rhombohedral graphite (carbon) (R-3m), isolated sheet, 3 layers by LDA → energy of cleavage 0.1 J/m^2
KNaMg2As2 (P4mm), neutral Mg vacancy, 24-atom cell by PBEsol → mean outward displacement of first-shell atoms from the defect site 0.048 Å, displacement d_max of the most displaced host atom 0.113 Å